DFT results

* vanadium gallium nitride V3Ga2N (P4_132), geometry optimized at the r²SCAN level: DFT (PBEsol) (remark: a lower, magnetic state may exist) product ρλ of resistivity and mean free path (constant mean free path) 37.7 ×10⁻¹⁶ Ω m²
* lead tantalum sulfide PbTa3S6 (P6_3/mcm), geometry optimized at the r²SCAN level: r2SCAN+SOC product ρλ of resistivity and mean free path (constant mean free path, along a) 27.0 ×10⁻¹⁶ Ω m², product ρλ of resistivity and mean free path (constant mean free path, along c) 505 ×10⁻¹⁶ Ω m², product ρλ of resistivity and mean free path (constant mean free path, from the conductivity's mean over directions) 39.5 ×10⁻¹⁶ Ω m²
* half-Heusler MgNiBi (F-43m): DFT (PBEsol) (remark: not checked against measurements) product ρλ of resistivity and mean free path (constant mean free path) 11.3 ×10⁻¹⁶ Ω m²
* hafnium copper germanide Hf3Cu4Ge2 (P-62m), geometry optimized at the r²SCAN level: LAK product ρλ of resistivity and mean free path (constant mean free path, along a) 28.1 ×10⁻¹⁶ Ω m², product ρλ of resistivity and mean free path (constant mean free path, along c) 28.4 ×10⁻¹⁶ Ω m², product ρλ of resistivity and mean free path (constant mean free path, from the conductivity's mean over directions) 28.2 ×10⁻¹⁶ Ω m²
* Lu2Ni12As7 (P-6), r2SCAN structure: DFT (PBEsol) product ρλ of resistivity and mean free path (constant mean free path, along a) 52.2 ×10⁻¹⁶ Ω m², product ρλ of resistivity and mean free path (constant mean free path, along c) 14.3 ×10⁻¹⁶ Ω m², product ρλ of resistivity and mean free path (constant mean free path, from the conductivity's mean over directions) 27.7 ×10⁻¹⁶ Ω m²
* barium silicide (P6/mmm), geometry optimized at the r²SCAN level: r2SCAN+SOC (remark: the lattice has imaginary phonons at 295 K in one or more functionals) product ρλ of resistivity and mean free path (constant mean free path, along a) 9.31 ×10⁻¹⁶ Ω m², product ρλ of resistivity and mean free path (constant mean free path, along c) 35.3 ×10⁻¹⁶ Ω m², product ρλ of resistivity and mean free path (constant mean free path, from the conductivity's mean over directions) 12.3 ×10⁻¹⁶ Ω m²
* L10 PtCd: TASK (remark: not checked against measurements) product ρλ of resistivity and mean free path (constant mean free path, along a) 12.7 ×10⁻¹⁶ Ω m², product ρλ of resistivity and mean free path (constant mean free path, along c) 9.56 ×10⁻¹⁶ Ω m², product ρλ of resistivity and mean free path (constant mean free path, averaged over directions) 11.4 ×10⁻¹⁶ Ω m²
* Y5Ir2 (C2/c), r2SCAN structure, axes b < c < a: DFT (PBEsol) product ρλ of resistivity and mean free path (constant mean free path, from the conductivity's mean over directions) 27.5 ×10⁻¹⁶ Ω m²
* Heusler ScNi2Ga: r2SCAN meta-GGA (remark: not checked against measurements) product ρλ of resistivity and mean free path (constant mean free path) 8.72 ×10⁻¹⁶ Ω m²
* Ti3O (P312), r2SCAN structure: HSE06 hybrid DFT product ρλ of resistivity and mean free path (constant mean free path, along a) 46.2 ×10⁻¹⁶ Ω m², product ρλ of resistivity and mean free path (constant mean free path, along c) 26.4 ×10⁻¹⁶ Ω m², product ρλ of resistivity and mean free path (constant mean free path, from the conductivity's mean over directions) 37.0 ×10⁻¹⁶ Ω m²
* Mg3Ir (P63/mmc), r2SCAN structure: r2SCAN meta-GGA product ρλ of resistivity and mean free path (constant mean free path, along a) 16.5 ×10⁻¹⁶ Ω m², product ρλ of resistivity and mean free path (constant mean free path, along c) 13.4 ×10⁻¹⁶ Ω m², product ρλ of resistivity and mean free path (constant mean free path, from the conductivity's mean over directions) 15.3 ×10⁻¹⁶ Ω m²
* MoIr3 (P63/mmc): TASK (remark: not checked against measurements) product ρλ of resistivity and mean free path (constant mean free path, along a) 9.46 ×10⁻¹⁶ Ω m², product ρλ of resistivity and mean free path (constant mean free path, along c) 8.30 ×10⁻¹⁶ Ω m², product ρλ of resistivity and mean free path (constant mean free path, averaged over directions) 9.04 ×10⁻¹⁶ Ω m²
* Ni8Bi8SI (P4), geometry optimized at the r²SCAN level: LAK product ρλ of resistivity and mean free path (constant mean free path, along a) 73.2 ×10⁻¹⁶ Ω m², product ρλ of resistivity and mean free path (constant mean free path, along c) 12.9 ×10⁻¹⁶ Ω m², product ρλ of resistivity and mean free path (constant mean free path, from the conductivity's mean over directions) 28.5 ×10⁻¹⁶ Ω m²
* Zr-Au compound ZrAu3 (Pmmn), in the setting with a < b: LAK (remark: not checked against measurements) product ρλ of resistivity and mean free path (constant mean free path, along a) 16.9 ×10⁻¹⁶ Ω m², product ρλ of resistivity and mean free path (constant mean free path, along b) 9.43 ×10⁻¹⁶ Ω m², product ρλ of resistivity and mean free path (constant mean free path, along c) 19.8 ×10⁻¹⁶ Ω m², product ρλ of resistivity and mean free path (constant mean free path, averaged over directions) 13.9 ×10⁻¹⁶ Ω m²
* ScPt2Sn (Fm-3m), r2SCAN structure: r2SCAN+SOC (remark: the lattice has imaginary phonons at 295 K in one or more functionals) product ρλ of resistivity and mean free path (constant mean free path) 10.7 ×10⁻¹⁶ Ω m²
* Sc3Ni4Ge4 (Immm), r2SCAN structure, axes a < b < c: HSE06 hybrid DFT product ρλ of resistivity and mean free path (constant mean free path, along a) 19.0 ×10⁻¹⁶ Ω m², product ρλ of resistivity and mean free path (constant mean free path, along b) 36.5 ×10⁻¹⁶ Ω m², product ρλ of resistivity and mean free path (constant mean free path, along c) 33.6 ×10⁻¹⁶ Ω m², product ρλ of resistivity and mean free path (constant mean free path, from the conductivity's mean over directions) 27.3 ×10⁻¹⁶ Ω m²
* La-Pt compound LaPt5 (P6/mmm), geometry optimized at the r²SCAN level: HSE06 hybrid DFT product ρλ of resistivity and mean free path (constant mean free path, along a) 14.5 ×10⁻¹⁶ Ω m², product ρλ of resistivity and mean free path (constant mean free path, along c) 7.16 ×10⁻¹⁶ Ω m², product ρλ of resistivity and mean free path (constant mean free path, from the conductivity's mean over directions) 10.8 ×10⁻¹⁶ Ω m²
* Pd5HgAs (P4/mmm), r2SCAN structure: DFT (PBEsol) product ρλ of resistivity and mean free path (constant mean free path, along a) 14.3 ×10⁻¹⁶ Ω m², product ρλ of resistivity and mean free path (constant mean free path, along c) 12.3 ×10⁻¹⁶ Ω m², product ρλ of resistivity and mean free path (constant mean free path, from the conductivity's mean over directions) 13.6 ×10⁻¹⁶ Ω m²
* δ-Pd2Al3 (P-3m1), r2SCAN structure: LAK product ρλ of resistivity and mean free path (constant mean free path, along a) 13.2 ×10⁻¹⁶ Ω m², product ρλ of resistivity and mean free path (constant mean free path, along c) 20.1 ×10⁻¹⁶ Ω m², product ρλ of resistivity and mean free path (constant mean free path, from the conductivity's mean over directions) 14.9 ×10⁻¹⁶ Ω m²
* Pt5TlAs (P4/mmm), r2SCAN structure: LAK product ρλ of resistivity and mean free path (constant mean free path, along a) 43.8 ×10⁻¹⁶ Ω m², product ρλ of resistivity and mean free path (constant mean free path, along c) 30.4 ×10⁻¹⁶ Ω m², product ρλ of resistivity and mean free path (constant mean free path, from the conductivity's mean over directions) 38.2 ×10⁻¹⁶ Ω m²
* La4B4Cl5 (C2/m), r²SCAN geometry, b < c < a setting: LAK product ρλ of resistivity and mean free path (constant mean free path, from the conductivity's mean over directions) 99.4 ×10⁻¹⁶ Ω m²
* Pd-Pb compound Pd3Pb (Pm-3m), geometry optimized at the r²SCAN level: HSE06 hybrid DFT product ρλ of resistivity and mean free path (constant mean free path) 53.1 ×10⁻¹⁶ Ω m²
* CsCl-type CaHg, geometry optimized at the r²SCAN level: DFT (PBEsol) product ρλ of resistivity and mean free path (constant mean free path) 10.7 ×10⁻¹⁶ Ω m²
* barium palladium germanide BaPdGe3 (I4mm), geometry optimized at the r²SCAN level: HSE06 hybrid DFT product ρλ of resistivity and mean free path (constant mean free path, along a) 14.2 ×10⁻¹⁶ Ω m², product ρλ of resistivity and mean free path (constant mean free path, along c) 22.7 ×10⁻¹⁶ Ω m², product ρλ of resistivity and mean free path (constant mean free path, from the conductivity's mean over directions) 16.2 ×10⁻¹⁶ Ω m²